First-principles data

[HSEsol] ZnAg2BaSi (Imm2): theoretical band gap = 0.00 eV
[r2SCAN meta-GGA] PbAlAg2La (I4mm), superlattice, 3/3 stacking: theoretical band gap = 0.00 eV
[AM05] Nb6TeS (Pm-3), superlattice, 1/1 stacking: theoretical band gap = 0.00 eV
[DFT (PBEsol)] InCuY2C (P4/mmm): theoretical band gap = 0.00 eV
[MS1] YGa2Sb (P4/mmm): theoretical band gap = 0.00 eV
[sX-LDA] SnAt2, 2D sheet: theoretical band gap = 2.06 eV
[HSE06 hybrid DFT] Ni2TeS6 (P-31m): theoretical band gap = 0.00 eV
[vdW-DF-C09] GaAlFe2Cr4 (Pmmm), superlattice, 1/1 stacking: theoretical band gap = 0.00 eV
[HSE06 hybrid DFT] ZnAg2BaGe (Imm2): theoretical band gap = 0.00 eV
[optB86b-vdW] Hf2ZrScNb4 (Cmm2), 1 + 1 superlattice: theoretical band gap = 0.00 eV
[r2SCAN meta-GGA] NdSeF (P4/nmm): theoretical band gap = 0.84 eV
[DFT-LDA] Mg2Co2Ga3 (C2/m): theoretical band gap = 0.00 eV
[rMS-RPBEl] Sc4SbAsS2 (R-3m), superlattice, 2/2 stacking: theoretical band gap = 0.00 eV
[M05-2X] B8 MgTe: theoretical band gap = 3.93 eV; vs expt.: MgTe (phase not stated): band gap 3.49 eV
[r2SCAN meta-GGA] InCl (Fm-3m): theoretical band gap = 1.35 eV
[r2SCAN meta-GGA] MgCdScN (P2/m), 1 + 1 superlattice: theoretical band gap = 0.00 eV